First-principles data

| Crystal | Space group | System | Theory | Remark | Result |
|---|---|---|---|---|---|
| a-HfO$_2$ with an OH site density of 6.7 sites/nm² | - | inhibitor layer of bis(dimethylamino)dimethylsilane (bound by SiMe2(NMe2)2 + H* → SiC4H12N* + C2H7N), 1.19 nm² cell | ωB97M-V//r²SCAN+rVV10 | r2SCAN+rVV10 missed its lab check on layers' densities and losses; one patch of a glass that a learned potential made; sensitive to the site; the full layer is bonded otherwise than a lone molecule | mean reaction energy of the molecules added between 0.8 and 1.7 per nm² -1.30 eV; mean reaction energy of the molecules added between 1.7 and 2.5 per nm² -0.85 eV |
| Zn/Si co-doped rocksalt GaN with 12.5% Zn and 12.5% Si on the cation sites | - | stress-free, one quasi-random Ga36Zn6Si6N48 cell | DFT (LDA) | the same calculation in r2SCAN+rVV10 missed its lab check | ΔE relative to wurtzite 795.8 meV per formula unit |
| oxidative addition reaction PtCl2(CO)2 + HCl → PtHCl3(CO)2 in the gas phase | - | - | ωB97X-D3(BJ) | - | separation in the product of the chlorine and hydrogen atoms whose bond was cleaved 2.75 angstrom; MBO(Cl···H) for the cleaved bond in the product 0.00; r(Pt–Cl) for the bond formed in the product 2.32 angstrom; Mayer's bond order for the new platinum-chlorine bond in the reaction product 0.78; r(Pt–H) for the bond formed in the product 1.53 angstrom; Mayer's bond order for the new platinum-hydrogen bond in the reaction product 0.83 |
| Al$_{0.67}$Sc$_{0.33}$N (wurtzite), Mg content 4.17% and Hf content 4.17% of cation sites | - | stress-free, one quasi-random Al28Sc16Hf2Mg2N48 cell | DFT-PBEsol | the same calculation in r2SCAN+rVV10 missed its lab check | basal-plane high-frequency permittivity ε$_∞$,11, 3 ∥ c 5.53; high-frequency relative permittivity ε$_∞$ along c 5.90 |
| model W native-oxide surface (amorphous WO$_3$, 4.1 OH sites/nm²) with respect to amorphous SiO$_2$ (4.1 OH sites/nm²) | - | initial uptake of tricarbonyl(trimethylenemethane)ruthenium after the inhibitor (dimethylamino)trimethylsilane (100 Pa; a layer with a one-molecule gap in each cell wherever it stays), precursor at 10 Pa | transition-state theory on optB88-vdW//r²SCAN+rVV10 (no better than guessing on published processes) | r2SCAN+rVV10 missed its lab check on sticking probabilities; first steps on ideal surfaces, not a film's selectivity; one patch of a glass that a learned potential made; the reference surface relaxed to a lower form; the slab has a lower form; this approach missed its lab check on selectivity; uptake on SiO2 is rough; uptake on oxidised W is rough | log₁₀ of the uptake selectivity ratio, oxidized W over SiO$_2$, at 150 °C 2.7 |
| Al–N(CH$_3$)$_2$ bond cleavage in Al(N(CH$_3$)$_2$)(Cp)* to give Al(Cp)* and N(CH$_3$)$_2$* on the Al/Sc-terminated (111) surface of Al$_3$Sc | - | - | harmonic transition-state theory on RPBE//rev-vdW-DF2 | - | 200 °C forward rate constant, log10(k/s⁻¹) 7.5; 300 °C forward rate constant, log10(k/s⁻¹) 8.6; 400 °C forward rate constant, log10(k/s⁻¹) 9.3; log10 of the backward rate constant in site⁻¹ s⁻¹ at 300 °C and unit coverages 6.8 |
| N–Cl pair (neutral atoms, isolated) | - | lowest electronic state found, classical scattering by the repulsive part of the potential, N striking Cl at rest, by laboratory energy | scalar-relativistic r²SCAN | not checked against measurements | nuclear stopping cross section per target atom at a projectile energy of 140 eV 114 eV Å²; nuclear stopping cross section per target atom at a projectile energy of 419 eV 194 eV Å²; nuclear stopping cross section per target atom at a projectile energy of 1395 eV 263 eV Å²; nuclear stopping cross section per target atom at a projectile energy of 4185 eV 309 eV Å² |
| ZnGaInO$_4$ | No. 10 | Li$_{\mathrm{Zn}}$-N$_{\mathrm{O}}$ pair, Ga and Zn ordered in rows, charge +1, spin 1/2, on the O site with 2 Ga and 2 Zn at a mean 2.03 Å, about C1 symmetry, nucleus: Li with 4 O at 1.85 to 2.05 Å, part of the defect, 3.1 Å from the atom with the most spin | DFT-HSE06 | this charge is never the stable one | smallest-magnitude principal component of the ⁷Li HFC tensor -0.60 MHz; ⁷Li A-tensor eigenvalue with the second-largest absolute value -0.83 MHz; A(⁷Li) principal value (largest in magnitude) 1.22 MHz |